Q: What does ωB97M-V//ωB97X-D3(BJ) give for gaseous AsH(NMe2) (name: (dimethylamido)hydridoarsenic)?
A: The weight of As-centered 4p orbitals in the vertical-ionization hole orbital is 70 %, the weight of N-centered 2p orbitals in the vertical-ionization hole orbital is 23 %, the weight of H-centered 1s orbitals in the vertical-ionization hole orbital is 4 % and the root-mean-square radius of the orbital emptied on vertical ionisation is 1.8 Å.

Q: What does ωB97M-V//ωB97X-D3(BJ) give for gaseous AsI2 (name: arsenic diiodide)?
A: The weight of As-centered 4p orbitals in the vertical-ionization hole orbital is 67 %, the weight of I-centered 5p orbitals in the vertical-ionization hole orbital is 32 % and the root-mean-square radius of the orbital emptied on vertical ionisation is 2.0 Å.

Task: estimate the ωB97M-V//ωB97X-D3(BJ) result for gaseous SnF4(AsH3) (name: (arsine)tetrafluorotin).
Answer: weight of As-centered 4p orbitals in the vertical-ionization hole orbital 51 %, weight of F-centered 2p orbitals in the vertical-ionization hole orbital 27 %, weight of H-centered 1s orbitals in the vertical-ionization hole orbital 9 %, weight of As-centered 4s orbitals in the vertical-ionization hole orbital 8 % and root-mean-square radius of the orbital emptied on vertical ionisation 1.9 Å

Q: What does ωB97M-V//ωB97X-D3(BJ) give for gaseous AsHF (name: fluorohydridoarsenic)?
A: The weight of As-centered 4p orbitals in the vertical-ionization hole orbital is 90 %, the weight of F-centered 2p orbitals in the vertical-ionization hole orbital is 9 % and the root-mean-square radius of the orbital emptied on vertical ionisation is 1.5 Å.